DFT results

With r2SCAN+rVV10, we obtain for Cl2 on the (101) surface of α-cristobalite SiO2 carrying 4.9 Si–CH3 groups per nm² (undissociated, 0.61 molecules/nm²) (remark: at best metastable, as a reacted form is lower in r2SCAN+rVV10) a deformation energy of the surface of 0.03 eV, a deformation energy of the adsorbate of 0.00 eV, an interaction energy of the deformed adsorbate and surface of -0.31 eV, a nonlocal dispersion term of the adsorption energy of -0.16 eV, a zero-point energy change on adsorption of 0.02 eV and a highest harmonic wavenumber of the adsorbate of 521 cm-1.
With r2SCAN+rVV10, we obtain for Mn2(CO)10 adsorbed on the hydroxylated α-Al2O3 (0001) surface (15.3 bridging OH nm⁻²) (undissociated, 0.73 molecules/nm²) a deformation energy of the surface of 0.03 eV, a deformation energy of the adsorbate of 0.02 eV, an interaction energy of the deformed adsorbate and surface of -0.67 eV and a nonlocal dispersion term of the adsorption energy of -0.45 eV.
With r2SCAN+rVV10, we obtain for ZrCl4 on chlorinated monoclinic HfO2(-111) with 2.3 terminal and 6.9 bridging Cl per nm² (undissociated, 0.76 molecules/nm²) a deformation energy of the surface of 0.06 eV, a deformation energy of the adsorbate of 0.25 eV, an interaction energy of the deformed adsorbate and surface of -0.88 eV, a nonlocal dispersion term of the adsorption energy of -0.35 eV, a zero-point energy change on adsorption of 0.01 eV and a highest harmonic wavenumber of the adsorbate of 403 cm-1.
With r2SCAN+rVV10, we obtain for EtOH adsorbed on Si(100)-(2×1), with one OH and one H on each dimer, and every OH on the same side of the row (undissociated, 0.85 molecules/nm²) a deformation energy of the surface of 0.08 eV, a deformation energy of the adsorbate of 0.01 eV, an interaction energy of the deformed adsorbate and surface of -0.90 eV and a nonlocal dispersion term of the adsorption energy of -0.19 eV.